Computed values

- UIr3 intermetallic [Pm-3m], (111)-oriented surface, 6.9 Å thick film: LDA+SOC density of states within about 0.2 eV of the Fermi level 1.265 states/eV per atom
- L10 AuCu [P4/mmm]: WC density of states within about 0.2 eV of the Fermi level 0.293 states/eV per atom
- Cr4Al intermetallic [I4/m], (110)-oriented surface, 9.0 Å thick film: rMGGAC density of states within about 0.2 eV of the Fermi level 0.618 states/eV per atom
- SnHfSe2Te2 [C2/m]: r²SCAN density of states within about 0.2 eV of the Fermi level 0.387 states/eV per atom
- Sc3ZnAl3Ge2 [P-62m], (10-10) surface, 17.6 Å film: LDA density of states within about 0.2 eV of the Fermi level 0.478 states/eV per atom
- Ba3Sr2In4 [P-3m1]: PBEsol density of states within about 0.2 eV of the Fermi level 0.650 states/eV per atom, shear modulus (Hill average) 14.85 GPa, Young's modulus (Hill average) 36.80 GPa, elastic constant C11 50.08 GPa, elastic constant C12 15.20 GPa, elastic constant C13 8.28 GPa
- Mg2LaPt intermetallic [Cmcm], (010)-oriented surface, 10.3 Å thick film: r²SCAN density of states within about 0.2 eV of the Fermi level 0.616 states/eV per atom
- HfTaAu intermetallic [P4/nmm]: PBEsol density of states within about 0.2 eV of the Fermi level 0.793 states/eV per atom, shear modulus (Hill average) 68.94 GPa, Young's modulus (Hill average) 182.4 GPa, elastic constant C11 226.0 GPa, elastic constant C12 141.0 GPa, elastic constant C13 138.0 GPa
- CoFePI [Pmm2]: rev-vdW-DF2 density of states within about 0.2 eV of the Fermi level 0.588 states/eV per atom, mean Fermi velocity 2.870 10⁵ m/s
- TaW4Mo5 intermetallic [P4/mmm], (110)-oriented surface, 8.9 Å thick film: PBEsol (remark: doubtful) density of states within about 0.2 eV of the Fermi level 0.720 states/eV per atom
- TaIr2 intermetallic, (010) thin film, roughly 12 angstroms thick: vdW-DF2 density of states within about 0.2 eV of the Fermi level 0.658 states/eV per atom
- zirconium selenide (Zr3Se), (110) thin film, roughly 8 angstroms thick: BLYP density of states within about 0.2 eV of the Fermi level 1.051 states/eV per atom
- barium nickel gold phosphide (BaNiAuP) [P4/nmm]: r2SCAN+SOC density of states within about 0.2 eV of the Fermi level 0.631 states/eV per atom
- Y2CuAl3 [P3m1], (11-20) surface, 8.9 Å film: HISS density of states within about 0.2 eV of the Fermi level 0.499 states/eV per atom
- AuGeP2 [I-42d], (110) surface, 5.9 Å film: HSE06 density of states within about 0.2 eV of the Fermi level 0.506 states/eV per atom
- Fe4Zn3 intermetallic, (001) thin film, film thickness ~10 Å, {100}-oriented with respect to the parent cubic axes, Hg in place of the outermost Zn: LDA density of states within about 0.2 eV of the Fermi level 1.162 states/eV per atom, spin polarisation near the Fermi level 15.16 %, largest spin moment on one atom 1.796 μB